{"compound": "tantalum pentoxide (Ta2O5)", "space_group": "No. 65", "method": "HSE", "calculated max. energy gap near EF [eV]": 3.593, "calculated energy gap between occupied and unoccupied states [eV]": 3.593, "lab value": "Ta2O5 (phase not stated): band gap = 4.2 eV (300 K)"}
{"compound": "ZrHfCN", "space_group": "No. 156", "system": "S_N (site 1 of 3), site fraction 1/9", "method": "MACE-MPA-0 (machine-learned potential)", "substitution energy E_sub [eV]": 1.71}
{"compound": "γ-vanadium dihydride", "space_group": "No. 225", "system": "Vac_H⁰, calculated in a cell of 24 atoms", "method": "TASK", "average DOS within approximately ±0.4 eV of the Fermi level [states/eV per atom]": 0.461}
{"compound": "AuNiPdTi", "system": "(100) surface slab, ~8 Å thick, outermost Au replaced by Cu", "method": "GGA-PBEsol", "avg. NN distance rNN [angstrom]": 2.576, "geometric thickness (center to center of the outermost atoms) [angstrom]": 5.670, "substituent–host nearest-neighbor distance in the film [angstrom]": 2.620}